{"compound": "MgYNi2Si2", "space_group": "P-3m1", "system": "(11-20) surface, 8.1 Å film", "method": "MACE-MPA-0 (machine-learned potential)", "specific surface energy [J m-2]": 1.4}